DFT results

Q: What does r2SCAN+rVV10 give for rhombohedral LaAlO3(10-14) covered by HfSi2(001)?
A: The shortest interfacial contact distance is 1.77 Å and the dipole potential step across the interface is 1.04 eV.

Q: What does r2SCAN+rVV10 with HSE06 band edges give for the YCo5(0001)/cubic GeTe(111) interface (remark: this method failed a lab check: a barrier's change between two metals on one substrate)?
A: The n-type SBH is 0.242 eV and the p-type SBH is 0.0395 eV.

Task: estimate the r2SCAN+rVV10 result for FeRh(110) covered by V(110).
Answer: work of interfacial separation 5.94 J/m^2 and shortest interfacial contact distance 2.51 Å

Q: What does r2SCAN with HSE06 band edges give for a film of MnZr on Al2O3 (remark: a learned potential made the glass; doubtful)?
A: The p-type SBH is 4.76 eV.

Q: What does r2SCAN+rVV10 give for P-3m1 HfSe2(0001) on I-42d ZnCN2(110)?
A: The work of interfacial separation is 0.276 J/m^2, the shortest interfacial contact distance is 2.97 Å and the dipole potential step across the interface is -0.403 eV.

Q: What does HSE06 with r2SCAN's spin-orbit shift give for HfNCl on WSi2N4?
A: The calculated band gap E_g of WSi2N4 is 2.73 eV and the calculated band gap E_g of HfNCl is 3.37 eV.

Task: estimate the r2SCAN+rVV10 result for TiNb3O6(10-11) covered by GaP(110).
Answer: work of interfacial separation 0.948 J/m^2, shortest interfacial contact distance 1.97 Å and dipole potential step across the interface 0.988 eV

Q: What does r2SCAN+rVV10 give for HfSiO4(101) covered by NbB(001)?
A: The shortest interfacial contact distance is 2.24 Å and the dipole potential step across the interface is 0.363 eV.

Q: What does r2SCAN+rVV10 give for Nd2O2Se(0001) covered by Au(111) (remark: this method failed a lab check: work of separation)?
A: The work of interfacial separation is 0.891 J/m^2.

Q: What does r2SCAN+rVV10 with HSE06 band edges give for a Si(100)/ZnGa2O4(100) heterostructure?
A: The barrier height for holes going from Si to ZnGa2O4 is 3.36 eV and the barrier height for electrons going from ZnGa2O4 to Si is 0.0560 eV.

Q: What does r2SCAN+rVV10 give for BaZrN2(001) covered by Cu3Al(021)?
A: The shortest interfacial contact distance is 1.92 Å and the dipole potential step across the interface is 3.74 eV.

Task: estimate the r2SCAN+rVV10 result for Li2O(111) covered by Bi2OS2(001).
Answer: work of interfacial separation 0.360 J/m^2, shortest interfacial contact distance 2.63 Å and dipole potential step across the interface 0.437 eV